Simulation summary

Crystal & Space group & System & Method & Remark & Result \\
\hline
neutral Si–O bond hydrolysis in SiF3–OSi(OH)3 (SiO2 cluster model) in water & - & associative pathway in pure water, 4 extra explicit H2O & LC-ωPBE-D3(BJ)/SMD//B3LYP-D4 & this method missed its lab check & relative Gibbs energy of TS4 (Si-O bond breaking, 25 °C, separated reactants set to zero) 40.2 kJ mol⁻¹; relative Gibbs energy of the post-reaction complex (25 °C, separated reactants as zero) 16.6 kJ mol⁻¹ \\
N2H4* → NH2NH* + H* on Mo(110) precovered with 7.1 CO/nm² & - & surface cell area 1.12 nm² & RPBE//rev-vdW-DF2 & not checked against measurements & reaction energy with each species adsorbed separately -0.73 eV \\
SiH3SiH2* on Si-terminated Mo3Si(110) precovered with 8.9 Si*/nm² & - & surface cell area 1.35 nm² & optB88-vdW//rev-vdW-DF2 & the same calculation in rev-vdW-DF2 missed its lab check on clean surfaces; an adsorbate has partly split & adsorption energy relative to that on the clean surface (positive = destabilized) 0.78 eV \\
MgO(100) at zero adsorbate coverage & - & ligand transfer O* + CH3COCl → O-CO(CH3)* + Cl*, which hands Cl to a top Mg atom (originally bonded to 5 O), 1.41 nm² surface cell & ωB97M-V//r²SCAN+rVV10 & not checked against measurements & binding energy of the reactant on the surface before reaction (negative if bound) -0.56 eV; product energy with respect to the separated reactants -1.55 eV \\
wurtzite GaN & P63mc & Cd on Ga's site next to Zn on Ga's site, charge -1, spin 1/2, about C1 symmetry & PBEsol on HSE06 geometries & - & total cadmium spin population 0.04 electrons; total gallium spin population 0.01 electrons; total nitrogen spin population 0.91 electrons; total zinc spin population 0.04 electrons \\
amorphous In-Ga-Zn oxide (In:Ga:Zn = 10:1:1) & - & O atom (bonded to 4 In and 1 Zn; 3.94 Å from the defect) at interstitial H (charge -1; as a hydroxyl; nearest metals In at 2.4 Å, In at 2.7 Å, In at 2.8 Å, Ga at 2.9 Å and In at 3.4 Å) & LAK on r²SCAN geometries & such values missed their lab check; a learned potential made the glass; the structure isn't a minimum in HSE06; it may ionize in a larger cell; metals trap two of the electrons, and in HSE06 such forms are almost never as stable as charge +1; includes a lasting rearrangement of the glass & electric quadrupole coupling constant C_Q of the O-17 nucleus -0.85 MHz \\
ferroelectric orthorhombic HfO2 & - & La–Mg complex (La_Hf–Mg_Hf), lowest-energy configuration for each charge state & DD-r²SCAN & the pair may not be bound; not checked against measurements & relaxation volume at charge -3, Fermi level at the top of the valence band 16.3 Å³; relaxation volume at charge -3, Fermi level at the bottom of the conduction band 10.9 Å³; strain derivative of the defect formation energy, dE_f/dε, for biaxial tension in the (001) plane, q = -3, EF at the VBM -300 meV/%; dE_f/dε (uniaxial stress ∥ [100], tensile ε > 0, q = -3, EF = E_VBM) -13 meV/% \\
gaseous YH2(NH2) & - & name: amidodihydridoyttrium & binary-encounter-Bethe (BEB) theory on G0W0 levels//ωB97X-D3(BJ) & not checked against measurements & Maxwellian electron-impact ionization rate coefficient at Te = 2 eV 6.2e-16 m³/s; Maxwellian electron-impact ionization rate coefficient at Te = 3 eV 4e-15 m³/s; Maxwellian electron-impact ionization rate coefficient at Te = 5 eV 2.1e-14 m³/s; Maxwellian electron-impact ionization rate coefficient at Te = 10 eV 8.4e-14 m³/s \\